{"formula": "CH3CHOH on N(CH3)2-precovered Mo(110) (4.5 N(CH3)2/nm²)", "case": "surface cell area 1.12 nm²", "xc": "rev-vdW-DF2", "remark": "the layer rearranges into a higher form than its reference, and a lower one may exist", "O-H bond length within the adsorbate [Å]": 0.98}